Calculated properties

the gas-phase oxidative addition RhCl3 + N2H4 → Rh(NH2)2Cl3 / ωB97X-D3(BJ) (remark: a ground state's spin is unsure) / q_Hirshfeld(Rh) in the first reactant: 0.47 e
gas-phase reaction Rh(Me-amd)(CO) + SiH₂Cl₂ → Rh(Me-amd)(SiH₂Cl)Cl(CO), Me-amd: N,N'-dimethylacetamidinate / ωB97X-D3(BJ) / q_Hirshfeld(Rh) in the first reactant: 0.21 e / Si–Cl bond length (reacting bond, second reactant): 2.04 Å / Si–Cl Mayer bond order in the second reactant (reacting bond): 1.18 / Si Hirshfeld charge (reactant 2): 0.35 e
the gas-phase oxidative addition Rh(acac) + HBr → RhH(acac)Br, acac: acetylacetonate / ωB97X-D3(BJ) (remark: a ground state's spin is unsure) / q_Hirshfeld(Rh) in the first reactant: 0.36 e